Simulation summary

Q: What does HSE06 give for a germanium vacancy near the interface of HfO<sub>2</sub>/SiO<sub>2</sub> on Si<sub>0.75</sub>Ge<sub>0.25</sub>(001) coherently strained to Si (d = 3.1 Å from interface 4 on the Si<sub>0.75</sub>Ge<sub>0.25</sub> side, lower Si<sub>0.75</sub>Ge<sub>0.25</sub> (001) face contacting SiO<sub>2</sub>, 2×Ge + 2×Si coordination) (remark: one site in one model; this method missed its lab check)?
A: The isotropic HFCC (73Ge) of the atom with the largest spin population, charge state -1 is -156.8 MHz.

Task: estimate the HSE06 result for Ge on Si's site near the interface of HfO2/SiO2 on Si(001) (0.7 Å into the amorphous SiO2 from interface 2, the first interface of SiO2 with HfO2, at a site bonded to 4 O) (remark: one site in one model; this method missed its lab check).
Answer: isotropic HFCC (73Ge) of the atom with the largest spin population, charge state -1 -931.4 MHz